[HSE06 on r2SCAN geometries] amorphous InGaZnO4 with a low mass density of 4.75 g cm⁻³, In atom (with a share of the trapped electrons; neighbours O at 2.10, 2.16, 2.18, 2.20 and 2.57 Å; nearest metal In at 3.04 Å; 1.93 Å from the defect) at an O vacancy (charge 0; the missing O was bonded to 3 In; nearest metals In at 1.8 Å, In at 1.9 Å, In at 2.3 Å, Ga at 3.2 Å and Zn at 3.6 Å) (remark: such values missed their lab check, which had only other elements; a learned potential made the glass): quadrupole coupling C_Q of ¹¹⁵In = -182 MHz, field-gradient asymmetry η = 0.88
[HSE06 on r2SCAN geometries] amorphous In2O3 (a-In2O3), In atom (bonded to 5 O; 3.03 Å from the defect) at interstitial H (charge +1; as a hydroxyl; nearest metals In at 2.5 Å, In at 2.6 Å, In at 2.7 Å, In at 2.8 Å and In at 3.0 Å) (remark: such values missed their lab check, which had only other elements; a learned potential made the glass): quadrupole coupling C_Q of ¹¹⁵In = -246 MHz
[r²SCAN] amorphous InGaZnO_x (In/Ga/Zn molar ratio 4/2/3), In atom (bonded to 5 O and 1 H; to 5 O without the defect; 2.09 Å from the defect) at interstitial H (charge -1; as H on metal; nearest metals In at 1.7 Å, In at 2.1 Å, Zn at 2.9 Å, Ga at 3.0 Å and In at 3.1 Å) (remark: such values missed their lab check, which had only other elements; a learned potential made the glass; usually not the lowest form at this charge): quadrupole coupling C_Q of ¹¹⁵In = -139 MHz, field-gradient asymmetry η = 0.79
[HSE06 on r2SCAN geometries] amorphous In-Ga oxide (In:Ga = 1:2), In atom (bonded to 6 O; to 5 O without the defect; 3.79 Å from the defect) at interstitial H (charge -1; as H on metal; nearest metals Ga at 1.5 Å, Ga at 2.2 Å, Ga at 2.8 Å, Ga at 3.1 Å and Ga at 3.7 Å) (remark: such values missed their lab check, which had only other elements; a learned potential made the glass; usually not the lowest form at this charge; includes a lasting rearrangement of the glass): quadrupole coupling C_Q of ¹¹⁵In = -236 MHz
[LAK on r2SCAN geometries] amorphous InGaZnO_x (In/Ga/Zn molar ratio 5/1/3), In atom (bonded to 5 O; 2.36 Å from the defect) at an O vacancy (charge +2; the missing O was bonded to 2 In and 2 Zn; nearest metals In at 2.4 Å, Zn at 2.5 Å, Zn at 2.5 Å, In at 2.7 Å and Zn at 3.0 Å) (remark: such values missed their lab check, which had only other elements; a learned potential made the glass): quadrupole coupling C_Q of ¹¹⁵In = 236 MHz
[HSE06 on r2SCAN geometries] amorphous In-Ga-Zn oxide (In:Ga:Zn = 2:1:1), In atom (bonded to 5 O; 3.18 Å from the defect) at interstitial H (charge -1; as a hydroxyl; nearest metals Zn at 2.3 Å, In at 2.6 Å, In at 2.7 Å, In at 3.0 Å and In at 3.0 Å) (remark: such values missed their lab check, which had only other elements; a learned potential made the glass; it may ionize in a larger cell; metals trap two of the electrons, and in HSE06 such forms are almost never as stable as charge +1): quadrupole coupling C_Q of ¹¹⁵In = 237 MHz
[LAK on r2SCAN geometries] amorphous InGaZnO_x (In/Ga/Zn molar ratio 1/3/2), In atom (bonded to 5 O; 2.88 Å from the defect) at interstitial H (charge -1; as a hydroxyl; nearest metals Ga at 2.4 Å, Ga at 2.5 Å, Zn at 2.6 Å, Zn at 2.7 Å and In at 2.8 Å) (remark: such values missed their lab check, which had only other elements; a learned potential made the glass; metals trap two of the electrons, and in HSE06 such forms are almost never as stable as charge +1): quadrupole coupling C_Q of ¹¹⁵In = 80 MHz
[r²SCAN] amorphous In-Ga oxide (In:Ga = 2:1), In atom (bonded to 6 O at 2.10 to 2.39 Å), defect-free, quenched sample 2 (remark: such values missed their lab check, which had only other elements; a learned potential made the glass): quadrupole coupling C_Q of ¹¹⁵In = 212 MHz, field-gradient asymmetry η = 0.82
[HSE06 on r2SCAN geometries] amorphous InZnO_x (In/Zn = 1/5), In atom (bonded to 5 O; 3.84 Å from the defect) at an O vacancy holding one H (charge +1; as H on metal; the missing O was bonded to 1 In and 3 Zn; nearest metals Zn at 1.9 Å, Zn at 2.0 Å, In at 2.4 Å, Zn at 2.8 Å and Zn at 3.1 Å) (remark: such values missed their lab check, which had only other elements; a learned potential made the glass): quadrupole coupling C_Q of ¹¹⁵In = 253 MHz
[LAK on r2SCAN geometries] amorphous In-Ga-Zn oxide (In:Ga:Zn = 3:1:2), In atom (bonded to 6 O; to 5 O without the defect; 3.86 Å from the defect) at interstitial H (charge +1; as a hydroxyl; nearest metals Zn at 2.3 Å, Zn at 2.3 Å, Zn at 2.5 Å, In at 2.6 Å and In at 2.7 Å) (remark: such values missed their lab check, which had only other elements; a learned potential made the glass; the sign means little, as η is near 1): quadrupole coupling C_Q of ¹¹⁵In = 122 MHz
[r²SCAN] amorphous InGaZnO_x (In/Ga/Zn molar ratio 2/2/1), In atom (bonded to 5 O at 2.06 to 2.31 Å), melt-quench model no. 1, without defects (remark: such values missed their lab check, which had only other elements; a learned potential made the glass; the sign means little, as η is near 1): quadrupole coupling C_Q of ¹¹⁵In = -91 MHz, field-gradient asymmetry η = 0.97
[HSE06 on r2SCAN geometries] amorphous In-Ga-Zn oxide (In:Ga:Zn = 10:1:1), In atom (bonded to 5 O; 3.27 Å from the defect) at interstitial H (charge -1; as H on metal; nearest metals In at 2.0 Å, In at 2.0 Å, In at 2.5 Å, In at 3.0 Å and Zn at 3.1 Å) (remark: such values missed their lab check, which had only other elements; a learned potential made the glass; usually not the lowest form at this charge; the sign means little, as η is near 1): quadrupole coupling C_Q of ¹¹⁵In = 221 MHz